[PET-MAD-S 1.6 (machine-learned potential)] HgPbSnSe3 (P3m1): single-crystal elastic constant C11 = 59.58 GPa, single-crystal elastic constant C12 = 55.39 GPa, single-crystal elastic constant C13 = 38.42 GPa, single-crystal elastic constant C33 = 69.56 GPa, single-crystal elastic constant C44 = -7.07 GPa
[MACE-MPA-0 (machine-learned potential)] ScO2 (P-1), uniaxial ε_[001] = +3%, ε⊥ = 0: energy relative to the unstrained structure = 5.458 meV/atom, axial stress under uniaxial loading (tensile positive) = 4.824 GPa
[DFT (PBEsol)] Ir2PtNi (I-4m2), -0.75% isotropic strain within the (001) plane (remark: without LO-TO splitting): highest Γ-point phonon frequency = 227 1/cm
[MS0] TaWInC (P-6m2): density of states N(E) averaged over approximately EF ± 0.2 eV = 0.428 states/eV per atom
[PET-OMAD-S+D3(BJ) (machine-learned potential)] K4Cu4SeS3 (Imm2): minimum optical phonon frequency ω_min at the Γ point (imaginary modes negative) = 67.62 1/cm
[vdW-DF3-opt1] MgCdSSe (Pmm2): ΔHf = -1.05 eV per atom
[r2SCAN meta-GGA] YZn3Al4 (P4/mmm): ΔHf = -0.27 eV per atom
[BEEF-vdW] Mn2Au3Cu (P4/mmm): density of states N(E) averaged over approximately EF ± 0.4 eV = 0.508 states/eV per atom, largest local spin magnetic moment μ_spin = 3.984 μ_B